{"formula": "tetragonal CuPt5", "sg": "P4/mmm", "xc": "EAM (force field)", "mean atomic volume [A^3/atom]": 14.3}